DFT results

Q: What does transition-state theory on optB88-vdW//r2SCAN+rVV10 give for HfCl4 adsorbed on a full inhibitor layer of diethyl disulfide (bound by Et2S2 → 2 C2H5S*; 2.7 per nm²) on bare W(110) (1.48 nm² cell) (remark: not checked against measurements; with estimated vibrations)?
A: The log10 of the rate constant of molecular desorption in s⁻¹ (150 °C) is 10.4, the log10 of the rate constant of molecular desorption in s⁻¹ (250 °C) is 11.6 and the log10 of the rate constant of molecular desorption in s⁻¹ (350 °C) is 12.4.

Q: What does transition-state theory on ωB97M-V//r2SCAN+rVV10 give for H2 adsorbed on β-Si3N4(0001) with 6.0 OH and 6.0 NH per nm², carrying the product of O-H* + MoO2Br2 → O-MoO2Br* + HBr (simulation cell cross-section 1.50 nm²) (remark: not checked against measurements; the reference surface relaxed to a lower form; the slab has a lower form)?
A: The log10 of the rate constant of molecular desorption in s⁻¹ (250 °C) is 13.0, the log10 of the rate constant of molecular desorption in s⁻¹ (350 °C) is 13.0 and the log10 of the rate constant of molecular desorption in s⁻¹ (450 °C) is 13.0.